According to HISS+SOC, ordered Sn0.25Ge0.125Si0.625 in P3m1 (+0.8% equibiaxial strain in (0001)) has a ΔE vs. the undeformed cell of 1.806 meV/atom and an average of the two in-plane principal stresses (tension taken as positive) of 1.526 GPa.
According to optB88-vdW, LaCuAl in Imm2 (remark: doubtful: it includes the strain energy of another functional's geometry) has a formation enthalpy of -0.4 eV/atom.
At the r²SCAN level, KVCl6 in F-43m shows a formation enthalpy of -1.5 eV/atom.
At the PET-OMat-S (machine-learned potential) level, A15 V3Ir in Pm-3n (+0.75% [001]/[110] shear strain) (remark: doubtful: the differences between the cells may be largely numerical noise or rounding; without LO-TO splitting) shows a highest Γ-point phonon frequency of 332 cm-1.
At the r²SCAN level, BaYZn4 in C2/m shows a volume of 24 Å³/atom.
According to r2SCAN+D3(BJ)-ATM, Sr2HfZrO6 in Cm has an average electronic part of the relative permittivity of 3.704 and a static refractive index n(0) averaged over directions of 1.925.
At the GFN1-xTB (tight binding) level, Ge4Si3C in Pm (-3.6% biaxial strain in the (100) plane) (remark: doubtful: it relaxed to a cell whose proportions differ from the given one's by over 8%) shows a volume of 20 Å³/atom.
According to rVV10, C2INO in P-1 has a polycrystalline shear modulus in the Voigt-Reuss-Hill approximation of 3.52 GPa, an E_VRH of 9.38 GPa and a Poisson's ratio (Hill) of 0.333.
According to HISS, MgLu3O in R-3m (lattice parameters set to MgGd3O values) has a DOS near EF (about ±0.4 eV) of 0.588 states/eV per atom.
At the WC level, carborundum in P4_2/mnm (-0.8% equibiaxial strain in (001)) shows a ΔE vs. the undeformed cell of 2.388 meV/atom and an average of the two in-plane principal stresses (tension taken as positive) of -3.752 GPa.
According to PET-OMat-S (machine-learned potential), TiMoNiAl in F-43m has a compression modulus of 155 GPa.
According to LAK, Ca2AlGeP in P2_1/m has a calculated minimum direct energy gap of 0.331 eV.
According to SOGGA, Zr2TiAg3Zn3In3 in Cmm2 has a volume of 18 Å³/atom.
At the r²SCAN level, In2GaP2As in I-4m2 (+1.5% equibiaxial strain in (001)) shows a ΔE vs. the undeformed cell of 3.320 meV/atom and an average of the two in-plane principal stresses (tension taken as positive) of 1.445 GPa.
According to mBEEF, NaCuC2 in P4/mmm (uniaxial ε_[100] = +1%, ε⊥ = 0) has a ΔE vs. the undeformed cell of 0.246 meV/atom and a uniaxial stress (tension positive) of 0.587 GPa.
At the LDA level, ZrSn2Ga in I4/mmm (remark: without LO-TO splitting) shows a highest Γ-point phonon frequency of 164 cm-1.